HSE06 on r2SCAN+rVV10 geometries run on rock salt GaN with Mg on 4.17% of the cation sites and Sn on 4.17% of the cation sites, stress-free, one quasi-random Ga44Mg2Sn2N48 cell (remark: not checked against measurements) finished: VBM position with the wurtzite VBM as zero, anion-aligned = 0.11 eV, conduction band edge position relative to the wurtzite conduction band edge, aligned at the anions = -1.03 eV
HSE06 on r2SCAN+rVV10 geometries run on GaN:Mg,Sn (16.7 and 16.7 cat%, respectively), layered hexagonal structure with the layers fixed flat, unstressed, disorder represented by a single Ga32Mg8Sn8N48 quasirandom cell (remark: not checked against measurements) finished: VBM position with the wurtzite VBM as zero, anion-aligned = 0.34 eV, conduction band edge position relative to the wurtzite conduction band edge, aligned at the anions = 0.13 eV
HSE06 on r2SCAN+rVV10 geometries run on rock salt Al0.67Sc0.33N with Ca on 8.33% of the cation sites and Ti on 8.33% of the cation sites, stress-free, one quasi-random Al24Sc16Ti4Ca4N48 cell (remark: not checked against measurements) finished: VBM position with the wurtzite VBM as zero, anion-aligned = 0.89 eV, conduction band edge position relative to the wurtzite conduction band edge, aligned at the anions = -0.79 eV
HSE06 on r2SCAN+rVV10 geometries run on vacancy-compensated Sn-doped Zn0.67Mg0.33O in the layered hexagonal phase, kept flat, with 4.17% Sn and 4.17% vacancies per cation site, unstressed, disorder represented by a single Zn28Mg16Sn2O48 quasirandom cell (remark: not checked against measurements) finished: VBM position with the wurtzite VBM as zero, anion-aligned = 0.06 eV, conduction band edge position relative to the wurtzite conduction band edge, aligned at the anions = 0.10 eV
HSE06 on r2SCAN+rVV10 geometries run on zinc blende Zn0.67Mg0.33O with Al on 8.33% of the cation sites and compensating vacancies on 4.17% of the cation sites, stress-free, one quasi-random Zn26Mg16Al4O48 cell (remark: not checked against measurements) finished: VBM position with the wurtzite VBM as zero, anion-aligned = -0.15 eV, conduction band edge position relative to the wurtzite conduction band edge, aligned at the anions = -0.08 eV
HSE06 on r2SCAN+rVV10 geometries run on rock salt-type Al0.67Sc0.33N:Zn,Ti (2.08% Zn, 2.08% Ti, relative to all cations), unstressed, disorder represented by a single Al30Sc16TiZnN48 quasirandom cell (remark: not checked against measurements) finished: VBM position with the wurtzite VBM as zero, anion-aligned = 0.84 eV, conduction band edge position relative to the wurtzite conduction band edge, aligned at the anions = -0.96 eV
HSE06 on r2SCAN+rVV10 geometries run on rock salt-type AlN:Sr,Zr (8.33% Sr, 8.33% Zr, relative to all cations), unstressed, disorder represented by a single Al40Sr4Zr4N48 quasirandom cell (remark: not checked against measurements) finished: VBM position with the wurtzite VBM as zero, anion-aligned = 0.02 eV, conduction band edge position relative to the wurtzite conduction band edge, aligned at the anions = -0.05 eV
HSE06 on r2SCAN+rVV10 geometries run on GaN:Mg,Ta (4.17 and 2.08 cat%, respectively), layered hexagonal structure with the layers fixed flat, unstressed, disorder represented by a single Ga45Mg2TaN48 quasirandom cell (remark: not checked against measurements) finished: VBM position with the wurtzite VBM as zero, anion-aligned = 0.52 eV, conduction band edge position relative to the wurtzite conduction band edge, aligned at the anions = 0.00 eV
HSE06 on r2SCAN+rVV10 geometries run on rock salt AlN with In on 12.5% of the cation sites and Gd on 12.5% of the cation sites, stress-free, one quasi-random Al36In6Gd6N48 cell (remark: not checked against measurements; 4f levels left out) finished: VBM position with the wurtzite VBM as zero, anion-aligned = 0.59 eV, conduction band edge position relative to the wurtzite conduction band edge, aligned at the anions = 0.42 eV